Simulation summary

We ran ωB97M-V//ωB97X-D3(BJ) on the gas-phase dissociation Rh(C5Me5)(C2H4)⁺ → Rh(C5Me5) + C2H4⁺ (remark: not checked against measurements) and found that its dissociation energy at 0 K is 6.22 eV.